DFT results

PBEsol ΔSCF on r2SCAN+rVV10 geometries predicts that a B atom (bonded to 3 H, and to O of the surface) of intact adsorbed BH3 on monoclinic HfO2(-111) hydroxylated to 2.3 bridged and 2.3 terminal OH groups/nm² (coverage 0.76 per nm²) (remark: not checked against measurements) has a B 1s chemical shift referenced to the boron atom bonded to 3 H in the free BH3 molecule of -3.42 eV.

PBEsol ΔSCF on r2SCAN+rVV10 geometries gives a B atom (bonded to 3 H, and to Si and 2 Ti of the surface) of intact adsorbed BH3 on bare, unpassivated (001) surface of the C54 polymorph of TiSi2 (coverage 0.64 per nm²) (remark: not checked against measurements; the thin slab distorts; the surface is metastable, as it has a lower form; a bond of the surface opens) an EB(B 1s) + Φ(adsorbate-free surface) − EB(B 1s of B bonded to 3 H in gas-phase BH3) of -6.01 eV.